Computed values

r2SCAN+rVV10//rev-vdW-DF2 predicts that the reaction Rh(acac)(CO)2* → Rh(CO)2* + acac* on Rh(211) precovered with 7.3 CO per nm² (1.78 nm² cell, acac: acetylacetonate) (remark: the same calculation in rev-vdW-DF2 missed its lab check on clean surfaces' barriers; the slab's lower magnetic state isn't used) has an E_TS − E_IS, with the adsorbed reactant as initial state of 0.79 eV and an energy of the activated complex relative to the reactant in the gas phase of -2.31 eV.

rev-vdW-DF2 gives decomposition of adsorbed RuCl(CO)2 to adsorbed RuCl(CO) and adsorbed CO on Al/Ru-terminated RuAl(110) (remark: this method missed its lab check) an E_TS − E_IS, with the adsorbed reactant as initial state of 0.15 eV.

optB88-vdW//rev-vdW-DF2 gives the reaction NH* → H* + N* on Si-terminated HfSi(210) (axes b < c < a) (remark: the same calculation in rev-vdW-DF2 missed its lab check) an E_TS − E_IS, with the adsorbed reactant as initial state of 1.67 eV.

RPBE//rev-vdW-DF2 gives the reaction HCOOH* → HCO* + OH* on Ru(0001) precovered with 5.9 CH3 per nm² (1.02 nm² cell) an E_TS − E_IS, with the adsorbed reactant as initial state of 0.59 eV and a transition-state destabilisation relative to the clean surface, both energies referenced to the gas (positive = less stable) of 0.24 eV.